Calculated properties

compound & symmetry & system & theory & remark & result & measured \\
\hline
Sc$_{2}$ZrCo$_{3}$ & P4/mmm & - & AM05+SOC & - & total magnetic moment per atom 0.19 μB per atom & - \\
Tl$_{2}$O$_{2}$ClBr & Pmm2 & Te substituting for Br (Te$_{\mathrm{Br}}$), 1 of 4 replaced & r2SCAN+D3(BJ) & - & net spin magnetisation per cell 1 Bohr magnetons; largest on-site spin moment 0.623 Bohr magnetons & - \\
CrRu2Zn & P4/mmm & Mg substituting for Zn, 25% Mg & HSE06 & - & DOS within ~0.4 eV of E$_{F}$ 0.412 states/eV per atom & - \\
Chevrel phase CaMo$_{6}$S$_{8}$ & - & - & r²SCAN & - & length of lattice vector a 9.245 Å; c lattice constant 11.37 Å & a = 9.19, c = 11.29 Å (rhombohedral, hexagonal axes) \\
LiAgAl$_{2}$S$_{4}$ & I$\bar{4}$ & neutral Al monovacancy (V$_{\mathrm{Al}}$) (site 2 of 2), 32-atom supercell & HSE06 & doubtful: a missing or small moment may come from starting with too little spin, or none & calculated largest energy gap near the Fermi level 3.551 eV; calculated electronic gap between occupied and empty levels 0.000 eV & - \\
MgVGe & P4/nmm & neutral V vacancy, 24-atom cell & LDA & - & DOS within ~0.4 eV of E$_{F}$ 0.655 states/eV per atom & - \\
K2MgH4 & I4/mmm & (001) surface, 13.4 Å film & SevenNet-l3i5 (machine-learned potential) & - & surface formation energy 0.13 J m-2 & - \\
Cu$_{3}$Sn (0001) & P6$_{3}$/mmc & 8.5 Å thick & r²SCAN & - & average nearest-neighbour interatomic distance 2.605 Å; separation of the film's two opposite outermost atomic planes 6.764 Å; shortest interatomic distance d$_{min}$ 2.551 Å & - \\
Al$_{7}$N$_{2}$As$_{5}$ & Cm & Cd substituting for Al (Cd$_{\mathrm{Al}}$) (site 4 of 4), 1 of 14 replaced & LDA & doubtful & net spin magnetisation per cell 0.000 Bohr magnetons; largest on-site spin moment 0.000 Bohr magnetons & - \\
Zr$_{6}$C$_{2}$N & - & (101) thin film, ~10 Å thick ({301} of the parent tetragonal lattice), outermost C replaced by Si & GGA-PBEsol & - & calculated band gap E$_{g}$ 0.00 eV & - \\
half-Heusler TiPtGe & F$\bar{4}$3m & - & TASK & - & calculated largest energy gap near the Fermi level 1.182 eV; calculated electronic gap between occupied and empty levels 1.182 eV & - \\
Nb5W & C2/m & - & HSEsol & - & DOS within ~0.4 eV of E$_{F}$ 0.997 states/eV per atom & - \\
NbW$_{2}$S$_{3}$Te$_{3}$ & Cm & neutral S monovacancy (V$_{\mathrm{S}}$) (site 2 of 3), 27-atom supercell & r2SCAN+rVV10 & - & DOS within ~0.4 eV of E$_{F}$ 0.372 states/eV per atom & - \\
Ag$_{2}$SnSb & P2$_{1}$/m & neutral antisite Sn on the Ag sublattice (Sn$_{\mathrm{Ag}}$) (site 2 of 2), pure-element reservoirs, 32-atom supercell & r²SCAN & - & energy of formation 0.33 eV & - \\
PtPd5GeSi2 & Amm2 & (010) surface, 5.6 Å film & r2SCAN+SOC & - & DOS within ~0.2 eV of E$_{F}$ 0.256 states/eV per atom & - \\
Zn$_{4}$SbP$_{3}$I$_{4}$ & Cm & - & rev-vdW-DF2 & - & E$_{form}$ -0.46 eV per atom & - \\
WB4 & P63/mmc & (10-10) surface, 10.2 Å film & r2SCAN+SOC & - & WF 5.38 eV & - \\
NaRhS$_{2}$ & P$\bar{3}$m1 & - & HSE06 & - & C44 29.62 GPa; polycrystalline Poisson's ratio ν (Hill average) 0.272; longitudinal sound speed in the polycrystalline material 5.413 km/s; transverse wave speed c$_{T}$ in a polycrystalline solid 3.032 km/s; Debye temperature from elastic constants 385.6 K & - \\
BaAl$_{2}$Sn$_{2}$ (100) & P4/nmm & 10.1 Å thick & rev-vdW-DF2 & doubtful: it includes the strain energy of another functional's geometry & surface formation energy 0.54 J m-2 & - \\
MgHfN$_{2}$ & R$\bar{3}$m & Si substituting for N (Si$_{\mathrm{N}}$), 1 of 14 replaced & GAM & doubtful & net spin magnetisation per cell 0.482 Bohr magnetons; largest on-site spin moment 0.093 Bohr magnetons & - \\
GeClBr & Pmn2$_{1}$ & Sb substituting for Ge (Sb$_{\mathrm{Ge}}$), 1 of 8 replaced & PET-OMat-S (machine-learned potential) & doubtful: it includes the strain energy of another functional's geometry & substitution energy E$_{sub}$ 1.43 eV & - \\
CaCu$_{4}$In & F$\bar{4}$3m & Sr substituting for Ca (Sr$_{\mathrm{Ca}}$), 1 of 4 replaced & HISS & - & DOS within ~0.4 eV of E$_{F}$ 0.301 states/eV per atom & - \\
TiCuAl$_{2}$ (11$\bar{2}$0) & R$\bar{3}$m & 5.6 Å thick & r²SCAN & - & WF 3.91 eV & - \\
Ga6PSb5 & P3m1 & neutral Sb vacancy (site 2 of 5), 36-atom cell, from the pure elements & r²SCAN & - & energy of formation 3.09 eV & - \\